Crystal  Case  Theory  Remark  Result
amorphous carbon-doped silicon oxide (SiCOH) with a methyl/Si molar ratio of two thirds (represented by Si<sub>27</sub>C<sub>18</sub>O<sub>45</sub>H<sub>54</sub>)  reaction Si-CH3 + CH3OH → Si-OCH3 + CH4 of one molecule with one Si-CH3 bond, site selected as typical, Si–C distance 1.83 Å, first shell of 3 O and 1 C for the attacked Si, 3 H and 1 Si for the leaving C, Si–C–neighbor angles 108°, 111°, 113°  r2SCAN on r2SCAN+rVV10 geometries  the same calculation in r2SCAN+rVV10 missed its lab check on reaction energies; the glass is a bond-switching model  reaction energy ΔE (from the isolated molecule and bare glass, byproduct released as gas, negative if favorable) -1.18 eV
reaction Si2H6* → 2 SiH3* on Ni/Si-terminated NiSi(111) precovered with 2.6 Si per nm²  surface cell area 1.16 nm²  RPBE//rev-vdW-DF2  -  reverse E<sub>a</sub> relative to isolated adsorbed products 2.05 eV; apparent activation energy relative to the gas-phase reactant 1.29 eV
α-cristobalite SiO<sub>2</sub>(101) slab with single (Q3) silanols at a coverage of 4.9 nm⁻²  O atom (in AlCl3HHfO2; bonded to H and Al; accepting an H bond from O) of the adsorbed product of the step Al-O-H* + HfCl4 → Al-O-HfCl3* + HCl (earlier: AlMe3 monomer binds at O-H and loses Me as CH4, then H2O replaces the grafted group's Me with OH, releasing CH4 (twice)), adsorption density 0.61 nm⁻²  r2SCAN ΔSCF on r2SCAN+rVV10 geometries  its lab check passed, but had no case like this; the product may have lower forms  O 1s XPS peak position on a binding-energy scale zeroed at the adsorbate-free surface's vacuum level and calibrated with one measured line 537.82 eV; O 1s CLS relative to the substrate component -0.16 eV; O 1s initial-state shift vs. the substrate line -0.74 eV; O 1s final-state shift vs. the substrate line 0.58 eV
AlBrCl2* dissociation to AlCl2* + Br* on the Al3Sc(111) surface exposing both Al and Sc  -  r2SCAN+rVV10//rev-vdW-DF2  this method puts whole depositions too far uphill  surface reaction energy ΔE, each adsorbate in its own cell -0.22 eV